First-principles data

step in which adsorbed RuCl4 and adsorbed AlCl2 react to give adsorbed AlCl3 and adsorbed RuCl3 on Al/Ru-terminated RuAl(110) by harmonic transition-state theory on RPBE//rev-vdW-DF2 (remark: close to its periodic image, so may depend on the cell's size; the saddle is only one stage's, and another may be higher; DFT didn't follow the whole path) → log₁₀(k1/s⁻¹), forward step, per site with θ = 1 for each adsorbed reactant, T = 200 °C 3.1, log₁₀(k1/s⁻¹), forward step, per site with θ = 1 for each adsorbed reactant, T = 300 °C 4.9, log₁₀(k1/s⁻¹), forward step, per site with θ = 1 for each adsorbed reactant, T = 400 °C 6.2, log10 of the reverse reaction rate per site in s⁻¹ at unit coverages and 300 °C 8.0
dissociation of adsorbed IrF5 into adsorbed IrF4 and F on Ir(100) by harmonic transition-state theory on optB88-vdW//rev-vdW-DF2 (remark: the same calculation in rev-vdW-DF2 missed its lab check on barriers) → decadic logarithm of the forward rate coefficient in s⁻¹ at 200 °C 9.5, decadic logarithm of the forward rate coefficient in s⁻¹ at 300 °C 10.1, decadic logarithm of the forward rate coefficient in s⁻¹ at 400 °C 10.6, log10 of the reverse reaction rate per site in s⁻¹ at unit coverages and 300 °C 5.3
reaction MoH2(cyclo[CCHCHCHCH])(Cp)* → MoH2(Cp)* + cyclo[CCHCHCHCH]* on Mo/N-terminated β-Mo2N(001) by harmonic transition-state theory on r²SCAN+rVV10//rev-vdW-DF2 (remark: the same calculation in rev-vdW-DF2 missed its lab check on barriers; an adsorbate's ring lies on the surface, and has nearly left its metal) → decadic logarithm of the forward rate coefficient in s⁻¹ at 200 °C 11.2, decadic logarithm of the forward rate coefficient in s⁻¹ at 300 °C 11.6, decadic logarithm of the forward rate coefficient in s⁻¹ at 400 °C 12.0
the reaction RhCl(PF3)2* + H* → Rh(PF3)2* + HCl* on Rh(111) precovered with 5.1 H per nm², 1.57 nm² cell by harmonic transition-state theory on RPBE//rev-vdW-DF2 (remark: it may split as it lands; the barrier may be too low, as DFT didn't follow the whole path; DFT didn't follow the whole path; may be too fast, as any rise to the separated fragments isn't counted) → log₁₀(k1/s⁻¹), forward step, per site with θ = 1 for each adsorbed reactant, T = 200 °C 6.3, log₁₀(k1/s⁻¹), forward step, per site with θ = 1 for each adsorbed reactant, T = 300 °C 7.8, log₁₀(k1/s⁻¹), forward step, per site with θ = 1 for each adsorbed reactant, T = 400 °C 8.9
reaction Zr(CH3)Cp2* → ZrCp2* + CH3* on Al-terminated D023-ZrAl3(110) by harmonic transition-state theory on rev-vdW-DF2 (remark: this method missed its lab check on barriers) → decadic logarithm of the forward rate coefficient in s⁻¹ at 200 °C 7.8, decadic logarithm of the forward rate coefficient in s⁻¹ at 300 °C 8.7, decadic logarithm of the forward rate coefficient in s⁻¹ at 400 °C 9.3, log10 of the reverse reaction rate per site in s⁻¹ at unit coverages and 300 °C 7.0
reaction Ni(EtCp)2* → Ni(cyclo[C(CHCH3)CHCHCHCH])(EtCp)* + H* on Ni/Si-terminated NiSi(111) precovered with 5.2 Cl per nm², 1.54 nm² cell by harmonic transition-state theory on optB88-vdW//rev-vdW-DF2 (remark: the same calculation in rev-vdW-DF2 missed its lab check on clean surfaces' barriers; the layer rearranges into a higher form than its reference, and a lower one may exist; the search may have missed a lower arrangement of the layer; may be too fast, as any rise to the separated fragments isn't counted) → decadic logarithm of the forward rate coefficient in s⁻¹ at 200 °C 5.9, decadic logarithm of the forward rate coefficient in s⁻¹ at 300 °C 7.2, decadic logarithm of the forward rate coefficient in s⁻¹ at 400 °C 8.1
surface reaction Ru(chd)(CO)3* -> Ru(cyclo[CH2CHCHCHCHCH])(CO)3* + H* on the (10-15) surface of Ru precovered with 5.9 NH per nm², 1.69 nm² cell, chd: 1,3-cyclohexadiene by harmonic transition-state theory on rev-vdW-DF2 (remark: this method missed its lab check on clean surfaces' barriers; the layer rearranges into a higher form than its reference, and a lower one may exist; an adsorbed state may be short-lived; the search may have missed a lower arrangement of the layer; DFT didn't follow the whole path; may be too fast, as any rise to the separated fragments isn't counted) → decadic logarithm of the forward rate coefficient in s⁻¹ at 200 °C 0.5, decadic logarithm of the forward rate coefficient in s⁻¹ at 300 °C 2.7, decadic logarithm of the forward rate coefficient in s⁻¹ at 400 °C 4.3
the reaction N2O* → NO* + N* on Mo(110) precovered with 10.7 O per nm², 1.12 nm² cell by harmonic transition-state theory on optB88-vdW//rev-vdW-DF2 (remark: the same calculation in rev-vdW-DF2 missed its lab check on clean surfaces' barriers; the layer rearranges into a higher form than its reference, and a lower one may exist; an adsorbed state may be short-lived; it may split as it lands; the layer has a lower arrangement that the search missed; the barrier may be far too high, as the path may not begin at the reactant's lowest pose; the barrier may be far too high, as the top wasn't joined to the reactant; no saddle, as the path falls straight to the products) → decadic logarithm of the forward rate coefficient in s⁻¹ at 200 °C 7.3, decadic logarithm of the forward rate coefficient in s⁻¹ at 300 °C 8.5, decadic logarithm of the forward rate coefficient in s⁻¹ at 400 °C 9.3
IrF6* dissociation to IrF5* and F* on the Al/Ir-terminated IrAl(110) surface at a preadsorbed CH3 coverage of 6.8 nm⁻², 1.02 nm² cell by harmonic transition-state theory on RPBE//rev-vdW-DF2 (remark: an adsorbed state may be short-lived; the saddle has no imaginary mode on a rigid slab; may be too fast, as any rise to the separated fragments isn't counted) → decadic logarithm of the forward rate coefficient in s⁻¹ at 200 °C 12.9, decadic logarithm of the forward rate coefficient in s⁻¹ at 300 °C 12.9, decadic logarithm of the forward rate coefficient in s⁻¹ at 400 °C 12.9
the reaction SiH3CH3* → SiH2CH3* + H* on Co/Si-terminated CoSi(100) precovered with 8.5 Cl per nm², 1.17 nm² cell by harmonic transition-state theory on rev-vdW-DF2 (remark: this method missed its lab check on clean surfaces' barriers; the surface itself rearranges) → decadic logarithm of the forward rate coefficient in s⁻¹ at 200 °C 0.7, decadic logarithm of the forward rate coefficient in s⁻¹ at 300 °C 2.4, decadic logarithm of the forward rate coefficient in s⁻¹ at 400 °C 3.6, log10 of the unblocked reaction probability per gas-surface encounter at 300 °C (no blocking by the layer) -10.1
PH3* → PH2* + H* on the Si-terminated Mo5Si3(110) surface by harmonic transition-state theory on optB88-vdW//rev-vdW-DF2 (remark: the same calculation in rev-vdW-DF2 missed its lab check on barriers) → decadic logarithm of the forward rate coefficient in s⁻¹ at 200 °C 12.7, decadic logarithm of the forward rate coefficient in s⁻¹ at 300 °C 12.7, decadic logarithm of the forward rate coefficient in s⁻¹ at 400 °C 12.8, log10 of the reverse reaction rate per site in s⁻¹ at unit coverages and 300 °C 3.9, log10 of the reactive uptake coefficient per gas-surface collision at T = 300 °C 0.0
the reaction Al(N(CH3)3)* → Al* + N(CH3)3* on Al-terminated NiAl(100) by harmonic transition-state theory on r²SCAN+rVV10//rev-vdW-DF2 (remark: the same calculation in rev-vdW-DF2 missed its lab check on barriers) → decadic logarithm of the forward rate coefficient in s⁻¹ at 200 °C 3.1, decadic logarithm of the forward rate coefficient in s⁻¹ at 300 °C 4.9, decadic logarithm of the forward rate coefficient in s⁻¹ at 400 °C 6.2, log10 of the reverse reaction rate per site in s⁻¹ at unit coverages and 300 °C 5.9